Crystal, Method, Remark, Result
I4/mcm Mo5Si3(101) on P4/ncc Sr3SiO5(110), r2SCAN+rVV10 with HSE06 band edges, this method failed a lab check: a barrier's change between two metals on one substrate, electron barrier 2.43 eV; hole barrier 3.18 eV
"Pm-3m NiAl(110) on P-3m1 La2O3(0001), fit 4", r2SCAN+rVV10 with HSE06 band edges, this method failed a lab check: a barrier's change between two metals on one substrate, electron barrier 2.06 eV; hole barrier 3.21 eV
film of fcc cobalt (111) on cubic magnesium germanide (111), r2SCAN+rVV10 with HSE06 band edges, this method failed a lab check: a barrier's change between two metals on one substrate, electron barrier -0.00978 eV; hole barrier 0.431 eV
film of fcc platinum (111) on trigonal Ge₂As₂Te₅ (0001), r2SCAN+rVV10 with HSE06 band edges, this method failed a lab check: a barrier's change between two metals on one substrate, electron barrier 0.232 eV; hole barrier 0.220 eV
film of hexagonal Ta₄AlC₃ (0001) on cubic strontium oxide (100), r2SCAN+rVV10 with HSE06 band edges, this method failed a lab check: a barrier's change between two metals on one substrate, electron barrier 1.54 eV; hole barrier 3.23 eV
film of rhombohedral LiPb (101̄1) on monoclinic InGa₃N₄ (010) [wurtzite (11-20)], r2SCAN+rVV10 with HSE06 band edges, this method failed a lab check: a barrier's change between two metals on one substrate, electron barrier 0.285 eV; hole barrier 1.90 eV
monolayer MoS2 on RuO2(110), r2SCAN+rVV10 with HSE06 band edges, "this method failed a lab check: a barrier's change between two contacts, against spectra", electron barrier 1.16 eV; hole barrier 0.919 eV
"film of tetragonal niobium arsenide (101) on cubic barium sulfide (100), lattice match 2", r2SCAN+rVV10 with HSE06 band edges, this method failed a lab check: a barrier's change between two metals on one substrate, electron barrier 0.159 eV; hole barrier 2.91 eV
film of C40 niobium digermanide (101̄0) on tetragonal cadmium tin arsenide (110), r2SCAN+rVV10 with HSE06 band edges, this method failed a lab check: a barrier's change between two metals on one substrate, electron barrier -0.208 eV; hole barrier 0.399 eV
"Pnma NiSi(111) on Pnma SrIn2O4(100), fit 2", r2SCAN+rVV10 with HSE06 band edges, this method failed a lab check: a barrier's change between two metals on one substrate, electron barrier 0.150 eV; hole barrier 3.34 eV
Pd(111) on MgAl2O4(001) (spinel structure), r2SCAN+rVV10 with HSE06 band edges, -, electron barrier 3.94 eV
nickel disilicide in contact with InAlAs₂ (110), r2SCAN with HSE06 band edges, this method failed a lab check: a barrier's change between two contacts on one III–V crystal; this method failed a lab check: a barrier's change between two nitrides or other such compounds on Si or Ge, electron barrier 0.606 eV; hole barrier 0.754 eV